Calculated properties

At the HSE06+D3(BJ) level, GaAlSeS (space group #156) shows a maximum zone-centre vibrational frequency of the computational cell of 448.6 1/cm.
According to DFT-PBEsol, Ba$_{5}$SeS$_{3}$Te (space group #8) (remark: doubtful) has a hole eff. mass (directional harmonic avg.) of 0.487 m_0.
According to revTPSS, NbV$_{4}$Ge (space group #65) (remark: doubtful: it includes the strain energy of another functional's geometry) has an E$_{form}$ of -0.18 eV atom⁻¹.
According to r²SCAN+D4, Li$_{2}$AgPSe$_{2}$S$_{2}$ (space group #42) has an average volume per atom of 21.1 Å³ per atom.